{"compound": "zircon-type hafnium orthosilicate", "system": "substitutional Gd impurity at the Si site", "method": "HSE", "remark": "a charge may not be stable; not checked against measurements", "emission linewidth at 300 K for electron capture by the 0 charge state [eV]": 0.93}
{"compound": "hexagonal lanthana", "space_group": "P-3m1, trigonal", "system": "substitutional Si impurity at the La site next to a substitutional F impurity at the O site, charge +2, at a 6-fold site of O, Cs symmetry, local vibrational mode: the 3rd highest of 4, mostly of atoms other than the defect's Si and F", "method": "r²SCAN", "mode kinetic energy fraction on O at 1.68 Å from the defect's Si": 0.44, "proportion of the vibrational mode's kinetic energy carried by an O neighbour 1.65 Å away from the Si of the defect (greatest share of 3 such neighbours)": 0.17, "KE(O)/KE(mode) for O at 1.65 Å from defect Si (2nd highest ratio of 3 such atoms)": 0.17, "mode kinetic energy fraction on O at 1.65 Å from the defect Si atom (3rd highest value among 3 such neighbors)": 0.17, "KE(defect Si)/KE(mode)": 0.04}
{"compound": "hydroxylated m-ZrO2(-111) slab with 4.5 bridge-bonded OH per nm² of surface", "system": "C atom (bonded to O and Ru; one of 2 alike) of intact adsorbed RuCpEt(CO)2, coverage 0.75 per nm²", "method": "HSE06 ΔSCF on r2SCAN+rVV10 geometries", "remark": "not checked against measurements", "core-level C 1s binding-energy shift (relative to C bonded to O and Ru in gaseous RuCpEt(CO)2) [eV]": -0.28}
{"compound": "O-vacancy–2H complex near the interface of an orthorhombic Hf0.5Zr0.5O2(100) layer on amorphous SiO2", "system": "1.8 Å into the orthorhombic Hf0.5Zr0.5O2 from interface 1", "method": "HSE", "remark": "one site in one model; this method missed its lab check", "Fermi-contact term A_iso for H-1, atom of highest spin density, q = +1 [MHz]": 617.9}
{"compound": "amorphous ZrO2 with one added Ni atom", "system": "charge 0, mean over cells", "method": "r2SCAN+rVV10 on r2SCAN geometries", "remark": "not checked against measurements; a learned potential made the glass", "barrier to diffuse 10 Å from its lowest-energy site [eV]": 1.84}
{"compound": "α-cristobalite SiO2(101) with 4.9 single silanols per nm²", "system": "band of the Si-O stretch of OH bonded to Si (mixed with the motion of the slab's own bonds; 3 modes per cell) at the reacting site after the step O-H* + HfI4 → O-HfI3* + HI, 1.6 nm² cell", "method": "GGA-PBEsol", "remark": "such values missed their lab check in r2SCAN+rVV10; the product may have lower forms", "intensity-weighted centroid of the harmonic frequencies [1/cm]": 954}
{"compound": "LaCl3(10-10)", "system": "ligand transfer Cl* + Sn(acac)2 → acac* + SnCl(acac), which hands acac to a top La atom (originally bonded to 8 Cl), 1.96 nm² cell", "method": "r2SCAN+rVV10", "remark": "this method missed its lab check on barriers; a more strongly bound state lies off this path", "effective barrier including desorption, defined as the largest rise from any state to a later state [eV]": 0.84}
{"compound": "initially bare diamond(100), with symmetric dimers (2×1), then modified (added F: 4.0 per nm²)", "system": "recoil ejection of F from the surface, kick along the outward normal to the F atom, which has 1 F-C bond to the surface and is outermost, 1.01 nm² cell at 0 K", "method": "HSE06 on r2SCAN geometries", "remark": "the same calculation in r2SCAN missed its lab check on differences between elements' cohesive energies", "neutral F removal energy at frozen geometry [eV]": 5.05}
{"compound": "4H-silicon carbide", "system": "substitutional Ti impurity at the Si site next to a substitutional Be impurity at the Si site, 4H polytype, charge -2, on the Si site with 4 C at 1.89 to 1.90 Å and the Si site with 4 C at 1.88 to 1.89 Å, atom: Ti with 4 C at 1.93 to 2.09 Å, part of the defect", "method": "r2SCAN ΔSCF", "remark": "such values missed their lab check, which had only other elements", "Ti 2p core-level binding energy shift relative to substitutional Ti on the Si site in charge state 0 [eV]": -1.08, "initial-state contribution to the Ti 2p core-level shift relative to substitutional Ti on the Si site in charge state 0 [eV]": -1.08, "final-state component of the Ti 2p CLS (vs. Ti_Si with q = 0) [eV]": 0.00}
{"compound": "vacuum-separated Hf0.5Zr0.5O2 (001) slab containing 6 cation planes and constructed from the non-centrosymmetric orthorhombic structure (space group Pca2_1)", "system": "polar axis c, Hf and Zr in alternate planes, 1×2 cell, with 2 × (OH⁻ added on the positive face and H⁺ added on the negative face), doped with 2 Nd for Hf and 1 O vacancy per 53 Å² cell, dopants in the middle layers", "method": "r2SCAN+rVV10", "remark": "not checked against measurements; the doped film is only metastable", "mean doping-induced bond-vector change in cation layer 1 from the positive polar face [angstrom]": 0.04, "mean doping-induced bond-vector change in cation layer 2 from the positive polar face [angstrom]": 0.06, "mean doping-induced bond-vector change in cation layer 3 from the positive polar face [angstrom]": 0.20, "mean doping-induced bond-vector change in cation layer 4 from the positive polar face [angstrom]": 0.42, "mean doping-induced bond-vector change in cation layer 5 from the positive polar face [angstrom]": 0.52, "mean doping-induced bond-vector change in cation layer 6 from the positive polar face [angstrom]": 0.49}
{"compound": "amorphous Y2Si2O7", "system": "one He atom, at one cell's lowest site, centred 2.54 Å from the nearest atom of the undisturbed glass, closest contact He to Y 2.54 Å", "method": "r2SCAN on r2SCAN+rVV10 geometries", "remark": "not checked against measurements; a learned potential made the glass", "incorporation energy relative to the isolated gas species (negative if bound) [eV]": 0.10}
{"compound": "am-Al2O3 with 7.2 F per nm² of surface", "system": "ligand transfer F* + Al(C2H5)3 → C2H5* + AlF(C2H5)2, which hands C2H5 to a top Al atom (originally bonded to 2 O and 2 F), 1.11 nm² cell", "method": "r2SCAN+rVV10", "remark": "one patch of a glass that a learned potential made; the surface is metastable, as it has a lower form", "length of the C–Al bond formed in the reaction, in the product geometry [angstrom]": 1.94}